When one HCl molecule in amorphous SiO2 (at one cell's bottleneck, in a ring of 7 Si and 7 O atoms, centred 2.1 Å from the nearest atom of the undisturbed glass, closest contact H to O 2.06 Å) is calculated with r2SCAN+rVV10 (remark: a learned potential made the glass), the length of the diffusive jump over the energy barrier is 4.9 Å, the maximum displacement of any glass atom between the initial and final states of the hop is 0.7 Å, the hopping barrier for that one jump from its shallower minimum, using coarser settings is 0.96 eV and the single-hop migration barrier from the deeper site (coarser settings) is 1.13 eV.